1. Sc-Pd-Cu compound Sc3Pd2Cu (P4/mmm, No. 123), (110) surface, d_slab = 4.6 Å: DFT-HSE06 work function 3.32 eV
2. RaPbTeO6 (P312): HSE12s m_e* 0.42 m_0
3. Ta-Ir compound TaIr (I4_1/amd, No. 141), (101) surface, d_slab = 10.6 Å: mBEEF work function 4.93 eV
4. SrRuRhP2 (I-4m2), Hf substituting for Sr, 1 in 5: DFT-r2SCAN (remark: doubtful: the cell's symmetry or starting geometry may have kept it from a lower structure) a 4.014 Å, lattice parameter c 10.19 Å, ⟨d_NN⟩ (dopant site, 16-fold coordination) 3.110 Å, volume change per atom -11.55 %
5. Mg-Zr-Pd compound MgZrPd2, film with its surfaces parallel to the (110) planes, approximately 9 Å thick: DFT-PBEsol (remark: doubtful) density of states within about 0.2 eV of the Fermi energy 0.696 states/eV per atom
6. H2 Sr2 Te1 (I4/mmm, No. 139), I_Te center, 1/9 substitution: PBEsol+D3(BJ) calculated max. energy gap near E_F 1.490 eV, calculated E_gap (HOMO-LUMO) 0.000 eV
7. Ni-Ag-Cu-Sn compound Ni3AgCu2Sn2 (P-4m2, No. 115): SCAN+rVV10 density of states within about 0.4 eV of the Fermi energy 0.504 states/eV per atom
8. titanium selenide (TiSe2) (P-3c1, No. 165), 2D form, 1 ML: r2SCAN+D3(BJ) E_vac − E_CBM 5.42 eV
9. Cs-Ga compound Cs2Ga3 (Fmmm, No. 69): DFT-r2SCAN a 8.768 Å, lattice parameter b 8.768 Å, lattice parameter c 16.63 Å
10. Sb1 Sc1 Se1, film with its surfaces parallel to the (110) planes, approximately 11 Å thick, indexed in the ordered unit cell, with Al on the outermost Sc sites: DFT-PBEsol density of states within about 0.2 eV of the Fermi energy 0.500 states/eV per atom
11. scandium ruthenium phosphide (Sc2Ru12P7) (P-6, No. 174), Se_P center (7-fold site), 1/14 substitution: r2SCAN+D3(BJ) density of states within about 0.4 eV of the Fermi energy 0.440 states/eV per atom
12. potassium manganese mercury chloride (K2MnHgCl6) (P-1, No. 2), I_Cl center (site 2 of 3), 1/18 substitution: DFT-r2SCAN (remark: not the ground state) ΔE_sub 0.85 eV